Computed values

When the band of the symmetric N-C stretch of CH3 bonded to N (2 modes per cell) at the reacting site before the step O-H* + O-Hf(C5H5)(NMe2)2* → (O)2Hf(C5H5)(NMe2)* + HNMe2 (earlier: HfCp(NMe2)3 binds at O-H and loses NMe2 as HNMe2) on amorphous SiO2 with a surface OH density of 4.1 nm⁻² (1.5 nm² cell) is calculated with rev-vdW-DF2 (remark: such values missed their lab check in r2SCAN+rVV10; one small patch, and a learned potential made the glass), the intensity-weighted band center in the harmonic approximation is 918 cm-1.